Simulation summary

Ge_In near the a-HfO2/a-In3GaZn2O8 interface, d = 0.7 Å from interface 2 into a-In3GaZn2O8, local coordination 6 × O by HSE06 (remark: one site in one model; one charge is only metastable; the glass itself may hold the carrier; this method missed its lab check) => E_t − E_v (0/-1), a-In3GaZn2O8 2.75 eV, (0/-1) charge transition level below the CBM of amorphous In3GaZn2O8 -0.48 eV, E_t − E_v (0/-1), a-HfO2 2.74 eV, (0/-1) charge transition level below the CBM of amorphous HfO2 2.82 eV